Calculated properties

Compound  Symmetry  System  Functional  Remark  Result
intermetallic Hf3Au  #223  -  rSCAN  doubtful: it includes the strain energy of another functional's geometry  ΔEf -0.30 eV atom⁻¹
intermetallic LaYRh2  #6  -  HSE12+SOC  -  theoretical electronic band gap 0.00 eV
hafnium vanadium iridium oxide Hf2VIrO8  #35  on the lattice of Hf2NbIrO8  r2SCAN meta-GGA  -  mean nearest-neighbor separation 1.960 Å; average distance from the V site to its 6 nearest neighbors 1.945 Å
intermetallic HfPt2Au  #139  -  r2SCAN meta-GGA  -  DOS within ~0.2 eV of EF 0.276 states/eV per atom; average electron speed at the Fermi level 7.136 10⁵ m/s